Au2Pd9Fe in P4/mmm by HSE06 hybrid DFT -> calculated Eg 0.0 eV
C5H10ClN3 in P21/c by r2SCAN+rVV10 -> compression modulus 16 GPa